Calculated properties

## amorphous InGaZnO4 of low density (5.53 g/cm³), O atom (bonded to 1 Ga and 2 Zn at 1.83 to 1.91 Å), defect-free, quenched sample 7
HSE06 on r²SCAN geometries results
remark: such values missed their lab check; a learned potential made the glass
quadrupole coupling C_Q of ¹⁷O: 5.48 MHz

## amorphous SiO2 surface bearing 4.1 OH per square nanometer, etch step (*O)2SiF2 + H2(g) → (*O)SiHF2 + *OH (H2 breaking the Si-O back bond; once the site has reacted with 1 HF), Si site with initial bond lengths Si-F 1.57, 1.58 Å and Si-O 1.60, 1.61 Å, breaking the 1.61 Å bond, 1.45 nm² cell
HSE06-D3(BJ)//r²SCAN+rVV10 results
remark: one patch of a glass that a learned potential made; one site of one small amorphous model; the surface is metastable, as it has a lower form
calculated gap of the thin slab with its surface states (before the step): 7.42 eV
highest occupied level of the slab (before the step, relative to vacuum): -8.96 eV
lowest unoccupied level of the slab (before the step, relative to vacuum): -1.55 eV
calculated gap of the thin slab with its surface states (at the transition state): 7.49 eV
calculated gap of the thin slab with its surface states (with the products adsorbed): 7.59 eV